Computed values

We ran DFT (LDA) on the (001) surface of Rh2MoO6 (P42/mnm) (9.0 Å film) (remark: doubtful: it includes the strain energy of another functional's geometry) and found that its γ_surf is 1.90 J m⁻².

We ran DFT (LDA) on the (100) surface of avogadrite (KBF4) (Pnma) (13.0 Å film) (remark: doubtful: it includes the strain energy of another functional's geometry) and found that its γ_surf is 0.30 J m⁻².

We ran DFT (LDA) on Sb4Se3Te3(0 1 0) surface (Immm) (12.1 Å film) (remark: doubtful: it includes the strain energy of another functional's geometry) and found that its γ_surf is 0.27 J m⁻².

When a (1 0 0)-oriented surface of Rh-Pt compound Rh5Pt2 (I4/mmm) (5.4 Å film) is calculated with DFT-HSE06 (remark: doubtful: it includes the strain energy of another functional's geometry), the γ_surf is 2.37 J m⁻².

When a (10-10)-oriented surface of Sc2Co3Si (scandium cobalt silicide) (P6_3/mmc) (8.6 Å film) is calculated with HISS (remark: doubtful: it includes the strain energy of another functional's geometry), the γ_surf is -0.05 J m⁻².

When a (0 0 1)-oriented surface of CaLaSe2 (calcium lanthanum selenide) (I4_1/amd) (11.9 Å film) is calculated with r²SCAN+SOC (remark: doubtful: it includes the strain energy of another functional's geometry), the γ_surf is 0.50 J m⁻².

When a (0 1 0)-oriented surface of YScInN3 (yttrium scandium indium nitride) (Pmmn) (11.8 Å film) is calculated with HISS (remark: doubtful: it includes the strain energy of another functional's geometry), the γ_surf is 1.06 J m⁻².

When a (0 1 0)-oriented surface of GaAlN2 (gallium aluminum nitride) (Pna2_1) (12.6 Å film) is calculated with DFT-r2SCAN, the γ_surf is 2.26 J m⁻².

We ran DFT-PBEsol on a (0 1 0)-oriented surface of HfW3C4 (hafnium tungsten carbide) (C2/m) (6.2 Å film) and found that its γ_surf is 2.99 J m⁻².

We ran DFT-HSE06 on a (1 1 0)-oriented surface of Sc-Pt-Ni-Sn compound ScPtNiSn (F-43m) (6.8 Å film) (remark: doubtful: it includes the strain energy of another functional's geometry) and found that its γ_surf is 1.24 J m⁻².

We ran MACE-MPA-0 (machine-learned potential) on a (0 1 0)-oriented surface of Pt-Pd compound Pt4Pd3 (Immm) (5.9 Å film) and found that its γ_surf is 1.77 J m⁻².

When a (1 0 0)-oriented surface of VTe4 (vanadium telluride) (P4/mcc) (19.1 Å film) is calculated with HISS+SOC (remark: doubtful: it includes the strain energy of another functional's geometry), the γ_surf is 0.02 J m⁻².